- Cs2TlPO4 (space group Imm2): evGW@r²SCAN calculated energy band gap 6.3 eV